Calculated properties

thermal ALD of Ru on Ru(0001) from Ru(chd)(CO)3, then CH3CH2I, then H2, doses: 10 Pa for 2 s then 100 Pa for 10 s then 100 Pa for 10 s, with 5 s purges, chd: 1,3-cyclohexadiene by a mean-field microkinetic model on r²SCAN+rVV10//rev-vdW-DF2 (worse than guessing on published processes) (remark: this model missed its lab check; the model has no sink for the precursor's carbon, so any that stays limits growth; unlimited, CVD-like growth from an endless supply of gas, with solid C favoured; not yet steady) => net Ru growth per cycle at 100 °C 0.17 atoms/nm²
thermal ALD of RuSi on Ru/Si-terminated CsCl-type RuSi(110) from Ru(chd)(CO)3, then SiH3CH3, doses: 10 Pa for 2 s then 100 Pa for 10 s, with 5 s purges, chd: 1,3-cyclohexadiene by a mean-field microkinetic model on RPBE//rev-vdW-DF2 (worse than guessing on published processes) (remark: this model missed its lab check; growth from the precursor alone may be false; the model has no sink for the precursor's carbon, so any that stays limits growth; no growth of RuSi, with solid C favoured; that may be false, as this functional puts deposition too far uphill; not yet steady) => net Ru growth per cycle at 200 °C 0.00 atoms/nm², net Si growth per cycle at 200 °C 0.00 atoms/nm²